We ran DFT (r2SCAN) on In3PAs2 (space group Pmm2) and found that its mean atomic volume is 28 A^3/atom.
When ordered Mg0.5Cd0.5O (space group P3m1) is calculated with DFT-PBEsol, the mean atomic volume is 14 A^3/atom.